Calculated properties

[PW91] Mg₂MoN₂Cl in P-6m2, hexagonal: density of states within about 0.2 eV of the Fermi energy = 0.432 states/eV per atom
[WC] mercuric sulfide in P6₃mc, hexagonal, +2.25% biaxial strain parallel to (0001), zero out-of-plane strain: strain energy = 10.59 meV per atom, average in-plane stress (tensile positive) = 2.763 GPa
[AM05] CoFe in Pmm2, orthorhombic: density of states within about 0.2 eV of the Fermi energy = 0.950 states/eV per atom, spin polarization near the Fermi level = -65.36 %, largest atomic spin magnetic moment = 2.605 Bohr magnetons; vs lab value: CoFe (CuZn type, Pm-3m): ordered moment 3 μB (for Fe, ordered state)
[SevenNet-l3i5 (machine-learned potential)] Ge₂As₂STe₄ in Cm, monoclinic: E_f = -0.04 eV/atom
[LDA] InGa3Te4 in P3m1 (remark: doubtful: it includes the strain energy of another functional's geometry): E_f = -0.28 eV/atom
[PBE] indium monosulfide, two-dimensional structure: average in-plane Young's modulus of the sheet = 52.97 N/m
[r²SCAN] PZT 50/50 in R3m, rhombohedral: E_f = -2.66 eV/atom
[PBEsol] Ge2Si3 in R3m, +1% biaxial strain in the (0001) plane: volume = 21.4 Å³ per atom
[rigid-ion Morse (force field)] ZrTi₃O₈ in C2/m, monoclinic, biaxial ε∥ = -1%, (001) plane: volume = 10.9 Å³ per atom
[rev-vdW-DF2] W₃MoS₈ in Imm2, orthorhombic, under uniaxial strain of -3% in the [100] direction (remark: doubtful): electron band mass = 0.49 m_e
[PBE] Hf₃Zr₃CN₅ in Cm, monoclinic, under uniaxial strain of +3% in the [100] direction: longest N bond length in the first coordination shell = 2.386 Å, strain averaged over the two transverse directions = -0.712 %
[WC] MnFeNi in P3m1, trigonal: density of states within about 0.2 eV of the Fermi energy = 1.282 states/eV per atom, ⟨vF⟩ = 2.787 10⁵ m/s
[HSE06] HgZn4Se4Te in Imm2, +1.2% biaxial strain in the (001) plane: computed bandgap = 1.32 eV
[PW91] KCu₂NbSe₄ in Ama2, orthorhombic, 2 GPa (remark: doubtful): mh* (harmonic average over directions) = 0.973 m_e
[rigid-ion Morse (force field)] BaSrZr₂O₆ in Amm2, orthorhombic, biaxial ε∥ = -1%, (001) plane (remark: doubtful): strain energy = 3.185 meV per atom, average in-plane stress (tensile positive) = -3.562 GPa
[HSE06] Cu₂FeSSe₂ in P3m1, trigonal, under uniaxial strain of +2% in the [11-20] direction: largest atomic spin magnetic moment = 2.950 Bohr magnetons